Ni3Si (Pm-3m), Na diffusion via vacancies, substitutional on the Ni site, paired with V_Ni
functional: DFT-r2SCAN
Bader charge of Na in the lowest-energy configuration: 0.74 e
Na magnetic moment in the lowest-energy configuration: 0 μ_B
relaxation volume Ω_rel of the lowest-energy state: 5.1 Å3
closest Na-Ni contact in the lowest-energy structure: 2.40 Å
closest Na-Si contact in the lowest-energy structure: 2.52 Å